{"compound": "Li-Cu-Sn compound Li15Cu8Sn6", "space_group": "Fm-3m", "method": "DFT (r2SCAN)", "volume per atom [Å^3/atom]": 16.2}
{"compound": "LiCaFeAs2", "space_group": "P21/c", "method": "DFT (r2SCAN)", "volume per atom [Å^3/atom]": 20.5}
{"compound": "Li-Pb compound LiPb2", "space_group": "I41/amd", "method": "DFT (r2SCAN)", "volume per atom [Å^3/atom]": 26.6}
{"compound": "K2ZrSe3", "space_group": "C2/m", "method": "r²SCAN with independent particles and HSE06's gap, where absorption reaches 1 per μm", "absorption onset (α = 1 μm⁻¹) [eV]": 2.34}
{"compound": "Cu3TaTe4", "space_group": "P-43m", "method": "r²SCAN+rVV10, averaged at 300 K", "mean hole effective mass mh* [m0]": 0.57}
{"compound": "Pd-Pt-Cd-Tl compound Pd2PtCdTl2", "space_group": "Cmmm", "method": "DFT (r2SCAN)", "volume per atom [Å^3/atom]": 21.3}
{"compound": "potassium gold arsenide K2AuAs", "space_group": "Cmcm", "method": "hybrid DFT (HSE06)", "calculated direct band gap [eV]": 1.56, "density [g cm⁻³]": 4.80}
{"compound": "Ra-Sr compound RaSr4", "space_group": "I4/m", "method": "DFT (r2SCAN)", "density [g cm⁻³]": 3.20, "cohesion energy [eV per atom]": 1.70, "Fermi-level density of states [per eV per atom]": 1.22}
{"compound": "CaVO3Cl", "space_group": "Pnma", "method": "DFT (r2SCAN)", "frequency of the highest optical mode at q = 0 neglecting LO–TO splitting [cm⁻¹]": 1049, "wavenumber of the most intense Raman band in the 120–400 cm⁻¹ region [cm⁻¹]": 136, "scattering efficiency S of the strongest band at Raman shifts from 120 to 400 cm⁻¹ [10⁻⁹ per cm and steradian]": 791.7, "total Raman scattering efficiency in the 120–400 cm⁻¹ range (excluding LO modes) [10⁻⁹ per cm and steradian]": 1326.9, "fraction of the full spectrum's integrated Raman intensity due to the strongest line from 120 to 400 cm⁻¹ [%]": 39}
{"compound": "NaMgZn3P3", "space_group": "R3m", "method": "DFT (PBEsol)", "me* [m0]": 0.37}
{"compound": "calcium tin nitride CaSnN2", "space_group": "R-3m", "method": "an optimally tuned hybrid (PBE-based)", "tuned short-range Fock exchange fraction α [%]": 15.3, "⟨r²⟩ − ⟨r⟩² of the Wannier function used for tuning [Å²]": 1.96}
{"compound": "calcium zirconium platinum arsenide CaZrPt2As2", "space_group": "P63/mmc", "method": "r²SCAN, for the best-conducting or the mean polarisation", "remark": "above a zero of ε1 at 1.25 eV that is too damped to count", "Epl of the lowest plasmon mode (best-conducting or average polarization) [eV]": 15.36}